{"compound": "K2Hg2SO3Cl4", "space_group": "P2_1/m, monoclinic", "method": "r²SCAN", "remark": "has imaginary modes", "high-frequency dielectric constant": 3.20, "refractive index": 1.79, "double refraction": 0.143, "R (below E_g)": 0.080, "optical polarizability [Å³ per formula unit]": 27.9, "frequency of the highest polar LO mode [cm^-1]": 1195}
{"compound": "Pr2O2CN2", "space_group": "P-3m1, trigonal", "method": "r²SCAN", "high-frequency dielectric constant": 3.93, "lattice contribution to the static dielectric constant": 7.29, "refractive index": 1.98, "double refraction": 0.275, "R (below E_g)": 0.108, "optical polarizability [Å³ per formula unit]": 13.4}